reaction Ta((CH3)3CN)(N(CH3)2)2(NH2)* → Ta((CH3)3CN)(HN(CH3)2)(N(CH3)2)(NH)* on N-terminated ε-TaN(10-11) by harmonic transition-state theory on RPBE//rev-vdW-DF2 -> log₁₀ of the forward rate constant kf (s⁻¹) at 200 °C 11.3, log₁₀ of the forward rate constant kf (s⁻¹) at 300 °C 11.9, log₁₀ of the forward rate constant kf (s⁻¹) at 400 °C 12.2, log10(k_rev/s⁻¹) at 300 °C -0.5
single NH₃ molecule on suspended graphene with a one-ring hexavacancy whose 6 edge carbons are substituted by oxygen by HSE06-D3(BJ) on r2SCAN+rVV10 geometries (remark: r2SCAN+rVV10 missed its lab check on the few such cases measured) -> physisorption energy E_phys (negative if exothermic) -0.204 eV
bare tungsten(110), reaction [C2H3O2]* + MoCl5 → Cl* + [C2H3O2]MoCl4* at a full inhibitor layer of acetic acid (bound by AcOH → C2H3O2* + ½ H2; 7.4 per nm²), at a gas pressure of 10 Pa, in a 1.48 nm² simulation cell by transition-state theory on r2SCAN+rVV10 (remark: not checked against measurements; each molecule is taken to wait as the bound ion; with estimated vibrations) -> base-10 logarithm of the reverse rate coefficient in s⁻¹ at 400 °C -1.4
Si(100)-(2×1) with H-Si-Si-H surface dimers (one H per dimer atom), MoCl5 adsorbed on a full inhibitor layer of butylphosphonic acid (bound by BuPO3H2 + H* → PC4H10O3* + H2; 5.1 per nm²), at a gas pressure of 10 Pa, in a 1.18 nm² simulation cell by transition-state theory on optB88-vdW//r2SCAN+rVV10 (remark: not checked against measurements; with estimated vibrations) -> log10(equilibrium coverage) of the molecularly adsorbed species at 400 °C, as a fraction of sites and with reactions neglected -6.6